| formula | symmetry | system | theory | result |
|---|---|---|---|---|
| MgSn2Sb2 | Cmc21 | (110) surface, 9.1 Å film | r2SCAN | ⟨dNN⟩ 2.877 Å; z_max − z_min of the slab's atomic positions 8.704 Å; separation of the closest pair of atoms 2.755 Å |
| Ba2NiZn (11-20) surface | R3m | 8.7 Å thick layer | r2SCAN | ⟨dNN⟩ 2.744 Å; z_max − z_min of the slab's atomic positions 6.801 Å; separation of the closest pair of atoms 2.347 Å |
| Sr6Pt2Au (10-10) surface | P-31m | 12.9 Å thick layer | r2SCAN | ⟨dNN⟩ 2.973 Å; z_max − z_min of the slab's atomic positions 10.74 Å; separation of the closest pair of atoms 2.915 Å |
| BaIr2B2 (101) surface | I4/mmm | 7.4 Å thick layer | r2SCAN | ⟨dNN⟩ 2.228 Å; z_max − z_min of the slab's atomic positions 5.949 Å; separation of the closest pair of atoms 2.017 Å |
| ordered Ga0.2Al0.8As0.6Sb0.4 (100) surface | I-4m2 | 6.2 Å thick layer | HSE06 | ⟨dNN⟩ 2.500 Å; z_max − z_min of the slab's atomic positions 4.847 Å; separation of the closest pair of atoms 2.451 Å |
| HfTeSe4 | P2/m | nanosheet, 4-layer slab | r²SCAN+D3(BJ) | ⟨dNN⟩ 2.698 Å; thickness between the outermost atoms 21.69 Å; average interlayer distance d 6.167 Å |
| Mg3ZnAl (110) surface | C2/m | 4.2 Å thick layer | r2SCAN | ⟨dNN⟩ 2.764 Å; z_max − z_min of the slab's atomic positions 2.620 Å; separation of the closest pair of atoms 2.612 Å |
| NbPdZn2 | - | thin film exposing the (110) face, thickness: approx. 8 Å, indexing: ordered cell, substitution: Ta for outermost Nb | PBEsol | ⟨dNN⟩ 2.622 Å; thickness between the outermost atoms 6.203 Å; distance from a substituted site to the nearest host atom in the film 2.698 Å |
| K2PuCl6 (110) surface | C2/m | 5.9 Å thick layer | PBEsol | ⟨dNN⟩ 2.693 Å; z_max − z_min of the slab's atomic positions 2.903 Å; separation of the closest pair of atoms 2.571 Å |
| NbIrB3 (001) surface | Cmcm | 6.3 Å thick layer | r2SCAN | ⟨dNN⟩ 1.990 Å; z_max − z_min of the slab's atomic positions 4.961 Å; separation of the closest pair of atoms 1.737 Å |
| VP2S6 | R3 | nanosheet, 2-layer slab | r²SCAN+D3(BJ) | ⟨dNN⟩ 2.072 Å; thickness between the outermost atoms 9.422 Å; average interlayer distance d 6.281 Å |
| RhPt4 (110) surface | I4/m | 13.1 Å thick layer | r2SCAN | ⟨dNN⟩ 2.690 Å; z_max − z_min of the slab's atomic positions 11.88 Å; separation of the closest pair of atoms 2.628 Å |
| LaCuIn | P-62m | (10-10) surface, 19.3 Å film | r2SCAN | ⟨dNN⟩ 2.909 Å; z_max − z_min of the slab's atomic positions 18.27 Å; separation of the closest pair of atoms 2.781 Å |
| Hf2CSb | R-3m | (11-20) surface, 5.1 Å film | r2SCAN | ⟨dNN⟩ 2.431 Å; z_max − z_min of the slab's atomic positions 4.334 Å; separation of the closest pair of atoms 2.201 Å |
| Nb4VSn2 (10-11) surface | R-3m | 8.0 Å thick layer | r2SCAN | ⟨dNN⟩ 2.724 Å; z_max − z_min of the slab's atomic positions 6.945 Å; separation of the closest pair of atoms 2.615 Å |
| Pt4Cu5 (001) surface | I4/mmm | 3.8 Å thick layer | r2SCAN | ⟨dNN⟩ 2.553 Å; z_max − z_min of the slab's atomic positions 1.894 Å; separation of the closest pair of atoms 2.543 Å |